Calculated properties

amorphous InGaO_x (In/Ga = 2/1), O atom (bonded to 3 In and 1 Ga; 3.28 Å from the defect) at an O vacancy (charge 0; the missing O was bonded to 3 In; nearest metals In at 1.7 Å, In at 2.0 Å, In at 2.2 Å, In at 3.2 Å and In at 3.3 Å)
functional: r2SCAN meta-GGA
remark: not checked against measurements; a learned potential made the glass; with the core hole its sign may differ
O 1s binding energy shift in the initial-state approximation, relative to the O mean in the pristine film: 0.28 eV
defect-induced initial-state shift in the O 1s binding energy of the same atom: 0.10 eV

amorphous InZnO_x (In/Zn = 2/1), O atom (bonded to 2 In and 2 Zn; 3.61 Å from the defect) at an O vacancy with one H 3.3 Å away (charge -1; as H on metal; the missing O was bonded to 3 In and 1 Zn; the metals nearest to the vacant site are In at 1.8 Å, In at 1.9 Å, In at 2.0 Å, In at 3.4 Å and In at 3.5 Å)
functional: r2SCAN meta-GGA
remark: not checked against measurements; a learned potential made the glass; metals trap two of the electrons, and in HSE06 such forms are almost never as stable as charge +1; without the cell's charged background, about 0.2 eV higher per unit of positive charge; with the core hole its sign may differ
O 1s binding energy shift in the initial-state approximation, relative to the O mean in the pristine film: 0.46 eV
defect-induced initial-state shift in the O 1s binding energy of the same atom: 0.09 eV

amorphous 1:1:4 indium-gallium-zinc oxide, O atom (bonded to 1 In, 1 Ga and 1 Zn; 3.47 Å from the defect) at an O vacancy holding one H (charge -1; as H on metal; the missing O was bonded to 1 Ga and 2 Zn; nearest metals Zn at 1.4 Å, Ga at 1.8 Å, Zn at 2.0 Å, Zn at 3.4 Å and In at 3.6 Å)
functional: r2SCAN meta-GGA
remark: not checked against measurements; a learned potential made the glass; it may ionize in a larger cell; metals trap two of the electrons, and in HSE06 such forms are almost never as stable as charge +1; without the cell's charged background, about 0.2 eV higher per unit of positive charge; with the core hole its sign may differ
O 1s binding energy shift in the initial-state approximation, relative to the O mean in the pristine film: -0.65 eV
defect-induced initial-state shift in the O 1s binding energy of the same atom: -0.27 eV

amorphous 5:1:6 indium-gallium-zinc oxide, O atom (bonded to 2 In and 2 Zn; 2.94 Å from the defect) at an O vacancy holding one H (charge +1; as H on metal; the missing O was bonded to 2 In and 2 Zn; nearest metals In at 1.8 Å, In at 2.1 Å, Zn at 2.4 Å, Zn at 2.7 Å and Zn at 2.9 Å)
functional: r2SCAN meta-GGA
remark: not checked against measurements; a learned potential made the glass; includes a lasting rearrangement of the glass; without the cell's charged background, about 0.2 eV higher per unit of positive charge; with the core hole its sign may differ
O 1s binding energy shift in the initial-state approximation, relative to the O mean in the pristine film: 0.03 eV
defect-induced initial-state shift in the O 1s binding energy of the same atom: -0.05 eV

amorphous 2:3:1 indium-gallium-zinc oxide, O atom (bonded to 3 Ga; 2.84 Å from the defect) at an O vacancy holding one H (charge -1; as H on metal; the missing O was bonded to 2 In and 2 Ga; nearest metals In at 1.6 Å, In at 2.1 Å, Ga at 2.2 Å, Ga at 2.3 Å and Zn at 3.4 Å)
functional: r2SCAN meta-GGA
remark: not checked against measurements; a learned potential made the glass; metals trap two of the electrons, and in HSE06 such forms are almost never as stable as charge +1; without the cell's charged background, about 0.2 eV higher per unit of positive charge; with the core hole its sign may differ
O 1s binding energy shift in the initial-state approximation, relative to the O mean in the pristine film: 0.49 eV
defect-induced initial-state shift in the O 1s binding energy of the same atom: -0.28 eV

amorphous GaZnO_x (Ga/Zn = 5/1), O atom (bonded to 3 Ga; 3.12 Å from the defect) at interstitial H (charge -1; as a hydroxyl; nearest metals Ga at 2.4 Å, Ga at 2.5 Å, Zn at 2.8 Å, Ga at 2.9 Å and Ga at 3.0 Å)
functional: r2SCAN meta-GGA
remark: not checked against measurements; a learned potential made the glass; metals trap two of the electrons; includes a lasting rearrangement of the glass; without the cell's charged background, about 0.2 eV higher per unit of positive charge; with the core hole its sign may differ
O 1s binding energy shift in the initial-state approximation, relative to the O mean in the pristine film: -0.24 eV
defect-induced initial-state shift in the O 1s binding energy of the same atom: -0.60 eV

amorphous 1:1:2 indium-gallium-zinc oxide, O atom (bonded to 1 In, 1 Ga and 2 Zn; 2.45 Å from the defect) at two interstitial H from a split H2 (charge 0; as one H on metal and a hydroxyl; the metals nearest to either H are Zn at 1.6 Å, Zn at 2.5 Å, In at 2.6 Å, In at 2.6 Å and In at 2.8 Å)
functional: r2SCAN meta-GGA
remark: not checked against measurements; a learned potential made the glass; with the core hole its sign may differ
O 1s binding energy shift in the initial-state approximation, relative to the O mean in the pristine film: -0.05 eV
defect-induced initial-state shift in the O 1s binding energy of the same atom: 0.21 eV

amorphous 4:1:1 indium-gallium-zinc oxide, O atom (bonded to 4 In; 2.97 Å from the defect) at interstitial H (charge +1; as a hydroxyl; nearest metals Ga at 2.7 Å, Ga at 2.7 Å, In at 2.8 Å, In at 2.8 Å and In at 3.0 Å)
functional: r2SCAN meta-GGA
remark: not checked against measurements; a learned potential made the glass; without the cell's charged background, about 0.2 eV higher per unit of positive charge; with the core hole its sign may differ
O 1s binding energy shift in the initial-state approximation, relative to the O mean in the pristine film: 0.26 eV
defect-induced initial-state shift in the O 1s binding energy of the same atom: -0.07 eV

amorphous InZnO_x (In/Zn = 1/3), O atom (bonded to 2 In and 2 Zn; to 1 In and 2 Zn without the defect; 3.82 Å from the defect) at an O vacancy holding one H (charge -1; as H on metal; the missing O was bonded to 3 In and 1 Zn; nearest metals Zn at 1.8 Å, In at 1.9 Å, Zn at 2.0 Å, In at 2.8 Å and In at 3.7 Å)
functional: r2SCAN meta-GGA
remark: not checked against measurements; a learned potential made the glass; it may ionize in a larger cell; metals trap two of the electrons, and in HSE06 such forms are almost never as stable as charge +1; includes a lasting rearrangement of the glass; without the cell's charged background, about 0.2 eV higher per unit of positive charge; with the core hole its sign may differ
O 1s binding energy shift in the initial-state approximation, relative to the O mean in the pristine film: 0.26 eV
defect-induced initial-state shift in the O 1s binding energy of the same atom: 0.50 eV

amorphous 3:2:1 indium-gallium-zinc oxide, O atom (bonded to 2 In and 2 Ga; 2.75 Å from the defect) at an O vacancy (charge 0; the missing O was bonded to 1 In and 2 Ga; nearest metals Ga at 1.5 Å, In at 1.9 Å, Ga at 2.2 Å, Ga at 3.4 Å and Ga at 3.5 Å)
functional: r2SCAN meta-GGA
remark: not checked against measurements; a learned potential made the glass; with the core hole its sign may differ
O 1s binding energy shift in the initial-state approximation, relative to the O mean in the pristine film: 0.14 eV
defect-induced initial-state shift in the O 1s binding energy of the same atom: -0.28 eV

amorphous In-Ga-Zn oxide (In:Ga:Zn = 1:4:1), O atom (neighbours Ga at 1.93 Å (which has 4 O), Ga at 1.94 Å (4 O), In at 2.33 Å (5 O), In at 2.41 Å (5 O); 2.8 Å from the defect) at an O vacancy (charge +2; the missing O was bonded to 3 Ga; nearest metals Ga at 1.7 Å, Ga at 2.3 Å, Ga at 2.3 Å, Ga at 3.4 Å and Ga at 3.6 Å)
functional: r2SCAN meta-GGA
remark: not checked against measurements; a learned potential made the glass; without the cell's charged background, about 0.2 eV higher per unit of positive charge; with the core hole its sign may differ
O 1s binding energy shift in the initial-state approximation, relative to the O mean in the pristine film: 1.01 eV
defect-induced initial-state shift in the O 1s binding energy of the same atom: 0.77 eV

amorphous InZnO_x (In/Zn = 5/1), O atom (bonded to 4 In; 3.07 Å from the defect) at an O vacancy (charge +2; the missing O was bonded to 4 In; nearest metals In at 2.2 Å, In at 2.2 Å, In at 2.4 Å, In at 2.4 Å and In at 3.0 Å)
functional: r2SCAN meta-GGA
remark: not checked against measurements; a learned potential made the glass; without the cell's charged background, about 0.2 eV higher per unit of positive charge; with the core hole its sign may differ
O 1s binding energy shift in the initial-state approximation, relative to the O mean in the pristine film: -0.23 eV
defect-induced initial-state shift in the O 1s binding energy of the same atom: -0.02 eV

amorphous 10:1:1 indium-gallium-zinc oxide, O atom (bonded to 3 In and 1 Ga; 2.95 Å from the defect) at an O vacancy holding one H (charge +1; as H on metal; the missing O was bonded to 3 In and 1 Ga; nearest metals Ga at 1.8 Å, In at 2.2 Å, In at 2.5 Å, In at 2.8 Å and In at 3.6 Å)
functional: r2SCAN meta-GGA
remark: not checked against measurements; a learned potential made the glass; the structure isn't a minimum in HSE06; without the cell's charged background, about 0.2 eV higher per unit of positive charge; with the core hole its sign may differ
O 1s binding energy shift in the initial-state approximation, relative to the O mean in the pristine film: 0.10 eV
defect-induced initial-state shift in the O 1s binding energy of the same atom: 0.01 eV

amorphous InGaO_x (In/Ga = 1/1), O atom (bonded to 3 Ga; 3.76 Å from the defect) at an O vacancy holding one H (charge +1; as H on metal; the missing O was bonded to 1 In and 2 Ga; nearest metals Ga at 1.9 Å, In at 2.3 Å, Ga at 2.8 Å, In at 3.5 Å and In at 3.6 Å)
functional: r2SCAN meta-GGA
remark: not checked against measurements; a learned potential made the glass; without the cell's charged background, about 0.2 eV higher per unit of positive charge; with the core hole its sign may differ
O 1s binding energy shift in the initial-state approximation, relative to the O mean in the pristine film: -0.22 eV
defect-induced initial-state shift in the O 1s binding energy of the same atom: -0.03 eV

amorphous GaZnO_x (Ga/Zn = 1/1), O atom (bonded to 2 Ga and 1 Zn; 3.21 Å from the defect) at interstitial H (charge -1; as H on metal; nearest metals Zn at 1.6 Å, Zn at 1.8 Å, Ga at 2.8 Å, Zn at 2.9 Å and Zn at 2.9 Å)
functional: r2SCAN meta-GGA
remark: not checked against measurements; a learned potential made the glass; usually not the lowest form at this charge; without the cell's charged background, about 0.2 eV higher per unit of positive charge; with the core hole its sign may differ
O 1s binding energy shift in the initial-state approximation, relative to the O mean in the pristine film: -0.86 eV
defect-induced initial-state shift in the O 1s binding energy of the same atom: -0.02 eV

amorphous InZnO_x (In/Zn = 1/1), O atom (bonded to 2 In and 2 Zn; to 1 In and 2 Zn without the defect; 3.68 Å from the defect) at interstitial H (charge +1; as a hydroxyl; nearest metals Zn at 2.5 Å, In at 2.6 Å, In at 2.6 Å, In at 2.7 Å and In at 3.1 Å)
functional: r2SCAN meta-GGA
remark: not checked against measurements; a learned potential made the glass; includes a lasting rearrangement of the glass; without the cell's charged background, about 0.2 eV higher per unit of positive charge; with the core hole its sign may differ
O 1s binding energy shift in the initial-state approximation, relative to the O mean in the pristine film: 0.03 eV
defect-induced initial-state shift in the O 1s binding energy of the same atom: 0.84 eV

amorphous 2:1:3 indium-gallium-zinc oxide, O atom (bonded to 1 In and 3 Zn; 3.55 Å from the defect) at an O vacancy (charge +2; the missing O was bonded to 1 In, 1 Ga and 2 Zn; nearest metals Zn at 2.1 Å, Zn at 2.3 Å, In at 2.4 Å, Ga at 2.4 Å and Zn at 3.3 Å)
functional: r2SCAN meta-GGA
remark: not checked against measurements; a learned potential made the glass; without the cell's charged background, about 0.2 eV higher per unit of positive charge; with the core hole its sign may differ
O 1s binding energy shift in the initial-state approximation, relative to the O mean in the pristine film: 0.04 eV
defect-induced initial-state shift in the O 1s binding energy of the same atom: 0.17 eV

amorphous InGaO_x (In/Ga = 3/1), O atom (bonded to 3 In and 1 Ga; 3.21 Å from the defect) at an O vacancy (charge +2; the missing O was bonded to 3 In; nearest metals In at 2.4 Å, In at 2.6 Å, In at 2.8 Å, In at 2.8 Å and Ga at 2.9 Å)
functional: r2SCAN meta-GGA
remark: not checked against measurements; a learned potential made the glass; without the cell's charged background, about 0.2 eV higher per unit of positive charge; with the core hole its sign may differ
O 1s binding energy shift in the initial-state approximation, relative to the O mean in the pristine film: 0.28 eV
defect-induced initial-state shift in the O 1s binding energy of the same atom: 0.25 eV

Ga2O3 with an amorphous structure, O atom (bonded to 3 Ga; 3.62 Å from the defect) at an O vacancy holding one H (charge -1; as H on metal; the missing O was bonded to 3 Ga; nearest metals Ga at 1.7 Å, Ga at 1.9 Å, Ga at 2.1 Å, Ga at 3.1 Å and Ga at 3.3 Å)
functional: r2SCAN meta-GGA
remark: not checked against measurements; a learned potential made the glass; metals trap two of the electrons; includes a lasting rearrangement of the glass; without the cell's charged background, about 0.2 eV higher per unit of positive charge; with the core hole its sign may differ
O 1s binding energy shift in the initial-state approximation, relative to the O mean in the pristine film: 0.44 eV
defect-induced initial-state shift in the O 1s binding energy of the same atom: 0.27 eV

amorphous In-Zn oxide (In:Zn = 1:2), O atom (bonded to 3 In and 2 Zn; 3.19 Å from the defect) at an O vacancy (charge +2; the missing O was bonded to 2 In and 1 Zn; nearest metals In at 2.1 Å, Zn at 2.2 Å, In at 2.3 Å, Zn at 2.6 Å and Zn at 3.2 Å)
functional: r2SCAN meta-GGA
remark: not checked against measurements; a learned potential made the glass; without the cell's charged background, about 0.2 eV higher per unit of positive charge; with the core hole its sign may differ
O 1s binding energy shift in the initial-state approximation, relative to the O mean in the pristine film: 0.52 eV
defect-induced initial-state shift in the O 1s binding energy of the same atom: 0.37 eV

amorphous GaZnO_x (Ga/Zn = 1/5), O atom (bonded to 4 Zn; 3.66 Å from the defect) at interstitial H (charge -1; as a hydroxyl; nearest metals Zn at 2.2 Å, Zn at 2.3 Å, Zn at 2.3 Å, Zn at 2.4 Å and Zn at 2.5 Å)
functional: r2SCAN meta-GGA
remark: not checked against measurements; a learned potential made the glass; it may ionize in a larger cell; metals trap two of the electrons, and in HSE06 such forms are almost never as stable as charge +1; without the cell's charged background, about 0.2 eV higher per unit of positive charge; with the core hole its sign may differ
O 1s binding energy shift in the initial-state approximation, relative to the O mean in the pristine film: 0.29 eV
defect-induced initial-state shift in the O 1s binding energy of the same atom: -0.01 eV

amorphous 1:3:6 indium-gallium-zinc oxide, O atom (bonded to 1 In and 3 Zn; 3.35 Å from the defect) at an O vacancy holding two H (charge 0; as two H on metals; the missing O was bonded to 1 Ga and 3 Zn; nearest metals Ga at 1.6 Å, Zn at 2.1 Å, Zn at 2.2 Å, Zn at 2.7 Å and Zn at 3.4 Å)
functional: r2SCAN meta-GGA
remark: not checked against measurements; a learned potential made the glass; with the core hole its sign may differ
O 1s binding energy shift in the initial-state approximation, relative to the O mean in the pristine film: -0.20 eV
defect-induced initial-state shift in the O 1s binding energy of the same atom: 0.09 eV

amorphous In-Ga-Zn oxide (In:Ga:Zn = 2:1:2), O atom (bonded to 2 In and 1 Zn; 3.15 Å from the defect) at an O vacancy holding one H (charge -1; as H on metal; the missing O was bonded to 1 In, 1 Ga and 1 Zn; nearest metals Ga at 1.8 Å, Zn at 1.9 Å, Zn at 2.5 Å, In at 2.7 Å and Ga at 3.6 Å)
functional: r2SCAN meta-GGA
remark: not checked against measurements; a learned potential made the glass; it may ionize in a larger cell; metals trap two of the electrons, and in HSE06 such forms are almost never as stable as charge +1; without the cell's charged background, about 0.2 eV higher per unit of positive charge; with the core hole its sign may differ
O 1s binding energy shift in the initial-state approximation, relative to the O mean in the pristine film: -0.46 eV
defect-induced initial-state shift in the O 1s binding energy of the same atom: -0.16 eV

amorphous InGaO_x (In/Ga = 1/5), O atom (neighbours Ga at 1.85 Å (which has 4 O), Ga at 1.90 Å (5 O), In at 2.10 Å (6 O); 2.37 Å from the defect) at an O vacancy (charge +2; the missing O was bonded to 1 In and 2 Ga; nearest metals In at 2.3 Å, Ga at 2.5 Å, Ga at 2.9 Å, Ga at 3.1 Å and Ga at 3.3 Å)
functional: r2SCAN meta-GGA
remark: not checked against measurements; a learned potential made the glass; includes a lasting rearrangement of the glass; without the cell's charged background, about 0.2 eV higher per unit of positive charge; with the core hole its sign may differ
O 1s binding energy shift in the initial-state approximation, relative to the O mean in the pristine film: -0.10 eV
defect-induced initial-state shift in the O 1s binding energy of the same atom: -0.91 eV